Q: What does r2SCAN give for a Ga atom (bonded to 4 O; 2.47 Å from the defect) at interstitial H (charge -1; as a hydroxyl; nearest metals Ga at 2.4 Å, Ga at 2.5 Å, Ga at 2.6 Å, Ga at 2.6 Å and Ga at 2.9 Å) in amorphous GaZnO_x (Ga/Zn = 5/1) (remark: not checked against measurements; a learned potential made the glass; metals trap two of the electrons; includes a lasting rearrangement of the glass; without the cell's charged background, about 0.2 eV higher per unit of positive charge; with the core hole its sign may differ)?
A: The ΔE_B(Ga 1s, initial state) with respect to the pristine-film Ga average is -0.09 eV and the Ga 1s binding energy shift in the initial-state approximation, relative to the same atom without the defect is 0.33 eV.

Task: estimate the r2SCAN result for an O atom (bonded to 1 In, 1 Ga and 1 Zn; to 1 In, 1 Ga and 2 Zn without the defect; 2.30 Å from the defect) at an O vacancy (charge +2; the missing O was bonded to 2 In and 1 Ga; nearest metals In at 2.1 Å, In at 2.4 Å, Ga at 2.8 Å, Ga at 3.1 Å and Zn at 3.3 Å) in a-InGaZnO (In:Ga:Zn = 2:3:1) (remark: such values missed their lab check; a learned potential made the glass; includes a lasting rearrangement of the glass).
Answer: electric quadrupole coupling constant C_Q of the O-17 nucleus 4.55 MHz and η_Q 0.52

Task: estimate the r2SCAN+rVV10 result for a single H atom adsorbed on Au(111) (remark: not checked against measurements).
Answer: atomic adsorption energy with respect to the isolated atom (negative means binding) -2.152 eV

Q: What does HSE06 on r2SCAN geometries give for an H atom (neighbours In at 2.07 Å (which has 5 O), In at 2.15 Å (5 O), In at 2.25 Å (4 O); nearest O at 2.60 and 2.69 Å) at an O vacancy with one H 2.5 Å away (charge 0; as H on metal; the missing O was bonded to 3 In and 1 Zn; the metals nearest to the vacant site are In at 2.0 Å, In at 2.4 Å, In at 2.5 Å, In at 2.5 Å and Zn at 3.7 Å) in amorphous InZnO_x (In/Zn = 5/1) (remark: not checked against measurements; a learned potential made the glass; it may ionize in a larger cell; this form is never the stable one in HSE06)?
A: The isotropic part of the ¹H hyperfine tensor is 66.8 MHz, the ¹H hyperfine coupling tensor principal component (smallest in magnitude) is 64.2 MHz, the intermediate-magnitude principal value of the ¹H hyperfine tensor is 65.0 MHz and the largest-magnitude principal value of the ¹H hyperfine tensor is 71.3 MHz.

Q: What does HSE06 on r2SCAN+rVV10 geometries give for a free-standing 4-cation-layer (0001) slab of hexagonal P-3m1 La2O3 (3 NH in place of O on every face per 53 Å² cell, 2×2 surface cell, indices w.r.t. the 3.9 × 3.9 × 6.1 Å cell) (remark: not checked against measurements; sensitive to the arrangement of H; the k-mesh can miss a band edge)?
A: The ionization energy averaged over both surfaces is 5.20 eV, the χ (mean of both faces) is 0.93 eV and the calculated band-gap energy (counting any surface states) is 4.26 eV.

Task: estimate the r2SCAN result for P substituting for Al at the coincidence interface of Al3Sc(111) with Si-terminated 3C-SiC(111) (one impurity atom per 1.16 nm², near-coincidence match of 4:13 surface cells, in-plane rotation 13.9°, misfit accommodated by straining SiC 4.1% and 4.1%) (remark: this method missed its lab check; an idealized interface, with no sites tried inside the SiC; the conductor would break within itself first).
Answer: Δ(2γ_int) per solute atom in the Rice-Wang model, solute on the Al3Sc fracture surface (negative = embrittling) -0.13 eV and ΔW_sep (solute on the Al3Sc fracture surface) -0.02 J/m^2

Q: What does r2SCAN give for W diffusion along the (11-23)[1-100] symmetric tilt grain boundary in hcp Ru (remark: this method missed its lab check; may depend on the cell's width)?
A: The E_m(W_i) along [11-2-2], interstitial or interstitialcy is 1.60 eV.

Q: What does finite-field PBEsol give for those unreacted O-H bonds that were held in place (2 per cell) around the step O-H* + RuCp2 → O-Ru(C5H5)* + CpH on OH-covered monoclinic HfO2(-111) (2.3 terminal OH nm⁻², 2.3 bridging OH nm⁻²) (computational cell 1.3 nm² in area) (remark: not checked against measurements; each bond is taken as a local mode)?
A: The total IR absorption intensity of these bonds' stretches in the step's initial state (E-field along the surface normal) is 41 km/mol.

Task: estimate the DD-PBE0 on r2SCAN geometries result for an extra W atom in amorphous Al3O3N (charge 0, mean over cells' lowest sites) (remark: not checked against measurements; a learned potential made the glass).
Answer: formation energy with μ_W set to the energy of an isolated W atom -1.84 eV

Task: estimate the HSE06 on r2SCAN geometries result for Co interstitial in a-Ta3N5 (defect charge +3, E_F at mid-gap, mean over cells (lowest-energy site in each)) (remark: not checked against measurements; a learned potential made the glass; the glass settled further in some cells).
Answer: formation energy with μ_Co set to the energy of an isolated Co atom -4.47 eV

Task: estimate the HISS result for Sb at the Si position in sinoite (Si2N2O) (spin magnetic moments of 0 and 1 μB in charge states +1 and 0, respectively) (remark: this method missed its lab check).
Answer: (+1/0) thermodynamic transition level above the valence band edge 3.83 eV and donor ionization energy (+1/0) 3.60 eV

Q: What does LDA give for Mo solute at the fcc Cu Σ3 (112)[1-10] STGB (solute in place of Cu, solute density per area 1.6 nm⁻²) (remark: the functionals differ on the solute's moment)?
A: The magnetic moment of the Mo impurity is 0.00 μ_B.